DFT results

Within r²SCAN ΔSCF on r²SCAN+rVV10 geometries, a Fe atom (in C4FeO4; bonded to 4 C, and to O of the surface) of the adsorbed product of the step Fe(CO)5 → Fe(CO)4* + CO on α-cristobalite SiO₂(101) with 4.9 Q³ silanols/nm² (areal coverage of 0.61 per square nanometer) (remark: its lab check passed, but had no case like this; its calibration, in a metal, may not carry over; the product may have lower forms; less sure, as electrons probably drifted into a level that the hole pulls down; less sure for a transition metal in a compound) is found to have an EB(Fe 2p3/2) (adsorbate-free surface E_vac = 0, calibrated to one experimental line) of 714.69 eV.